Simulation summary

polar orthorhombic (Pca21) HfO2 with K on 6.25% of the cation sites and compensating vacancies on 4.69% of the O sites, stress-free, one quasi-random Hf30K2O61 cell, single domain, axis 1 the long one and 3 along the polarization as counted from fluorite by DFT (PBEsol) (remark: not checked against measurements; the polar phase is strongly distorted) → C44 69 GPa, C55 71 GPa, C66 81 GPa
otherwise hydrogen-terminated Ge(001) 2x1 surface, reaction GaCl3(g) → GaCl2* + Cl* (dissociative adsorption; GaCl2 goes to the Sn atom and Cl to the Ge atom) at the two atoms of one dimer (bare Ge and bare Sn), periodic surface cell, 2.56 nm² by HSE06-D3(BJ)//r2SCAN+rVV10 with a ωB97M-V cluster correction (remark: not checked against measurements) → precursor-state adsorption energy before reaction (negative = bound) -2.11 eV
monoclinic hafnium oxide, carbon substituting for oxygen next to tantalum substituting for hafnium, charge 0, spin 1/2, on the O site with 4 Hf at a mean 2.20 Å, about C1 symmetry, nucleus: O with 3 Hf at 2.14 to 2.24 Å and 1 Ta at 2.22 Å, 2.53 Å from the atom with the most spin by r2SCAN on HSE06 geometries (remark: this charge is never the stable one) → ¹⁷O quadrupolar coupling constant C_Q -1.45 MHz, Voronoi spin population of the atom 0.062 electrons
TiN (Fm-3m), ordered alloy with Fe on 1 of 8 Ti sites, neutral Ti7FeN8 cell of symmetry Fm-3m, in tension along [100], other stresses relaxed by r2SCAN meta-GGA → energy relative to the unstrained structure at 15% tensile strain 191.0 meV atom⁻¹, energy relative to the unstrained structure at 17.5% tensile strain 236.4 meV atom⁻¹, energy relative to the unstrained structure at 20% tensile strain 280.6 meV atom⁻¹
bare Rh(111) surface, Mo atom (in Cl3MoO; bonded to O and 3 Cl, and to 3 Rh of the surface) of the adsorbed product of the step MoOCl4 → MoOCl3* + Cl*, adsorption density 1.01 nm⁻² by r2SCAN ΔSCF on r2SCAN+rVV10 geometries (remark: its lab check passed, but had no case like this; its calibration, in a metal, may not carry over; the product may have lower forms; less sure for a transition metal in a compound) → Mo 3d5/2 core-level binding energy (CLBE, Fermi-level reference, aligned to one measured peak) 229.31 eV
amorphous In-Zn oxide (In:Zn = 1:2), O atom (bonded to 1 In and 2 Zn; to 2 In and 2 Zn without the defect; 3.81 Å from the defect) at an O vacancy holding one H (charge +1; as H on metal; the missing O was bonded to 2 In and 1 Zn; nearest metals Zn at 1.8 Å, In at 2.0 Å, In at 2.3 Å, In at 3.2 Å and Zn at 3.5 Å) by LAK on r2SCAN geometries (remark: such values missed their lab check; a learned potential made the glass) → C_Q (e²qQ/h) of ¹⁷O 3.24 MHz
reaction Cu(Cp)* + H* → Cu* + CpH* on Al/Cu-terminated θ-CuAl2(101) by rev-vdW-DF2 (remark: this method puts whole depositions too far uphill) → reaction energy relative to isolated adsorbed species, without coadsorbate interactions 0.46 eV
the reaction RuOF4* → RuOF3* + F* on Ru(0001) precovered with 13.8 Al per nm², 1.02 nm² cell by harmonic transition-state theory on optB88-vdW//rev-vdW-DF2 (remark: the same calculation in rev-vdW-DF2 missed its lab check on clean surfaces' barriers; may be too fast, as any rise to the separated fragments isn't counted; further bonds break past the saddle) → log10 of the reactive sticking probability at 300 °C 0.0
a-In–Ga–Zn–O with cation ratio In:Ga:Zn = 1:3:2, Zn atom (neighbours O at 1.90, 1.95 and 2.09 Å; nearest metal Zn at 2.82 Å; 1.38 Å from the defect) at an O vacancy with one H 3.6 Å away (charge 0; as H on metal; the missing O was bonded to 1 Ga and 3 Zn; the metals nearest to the vacant site are Zn at 1.4 Å, Ga at 1.8 Å, Ga at 3.2 Å, Zn at 3.4 Å and Ga at 3.6 Å) by LAK on r2SCAN geometries (remark: not checked against measurements; a learned potential made the glass; the isotropic part lacks core polarization; this form is never the stable one in HSE06) → Fermi contact term a_iso for ⁶⁷Zn 136 MHz, ⁶⁷Zn HFC tensor principal value of least magnitude 128 MHz, ⁶⁷Zn HFC tensor principal value of intermediate magnitude 130 MHz, ⁶⁷Zn hyperfine principal value (largest in magnitude) 151 MHz
a-InZnO (In:Zn = 2:1), In atom (bonded to 6 O; 3.48 Å from the defect) at an O vacancy (charge 0; the missing O was bonded to 1 In and 2 Zn; nearest metals Zn at 1.7 Å, In at 1.8 Å, Zn at 2.4 Å, In at 3.5 Å and In at 3.5 Å) by r2SCAN meta-GGA (remark: such values missed their lab check, which had only other elements; a learned potential made the glass; includes a lasting rearrangement of the glass) → ¹¹⁵In quadrupolar coupling constant C_Q -163 MHz, EFG asymmetry parameter η 0.38
ruthenium aluminide (Pm-3m), randomly placed Ru atoms on Al sites, 11.8 per 100 lattice sites, i.e. 24% of the Al sublattice, ferromagnetic initialization by LDA on PBEsol geometries → N(E_F) 0.73 states/(eV atom)
fluorinated β-Ga2O3(010), with 11.6 F per nm², ligand transfer F* + SiBr(CH3)3 → Br* + SiF(CH3)3, which hands Br to a top Ga atom (originally bonded to 3 F and 2 O), 1.37 nm² cell by ωB97M-V//r2SCAN+rVV10 (remark: not checked against measurements; the ligand ends on another atom; the surface is metastable, as it has a lower form) → ΔE_r from isolated reactants to desorbed products -0.92 eV, reaction energy of the product desorption step 0.56 eV